When tetragonal InGa2As2Sb (I-4m2, No. 119) (shear strain of +2.4% between the [110] and [001] directions) is calculated with GGA-PBEsol (remark: without LO-TO splitting), the top zone-centre optical mode is 238 cm⁻¹.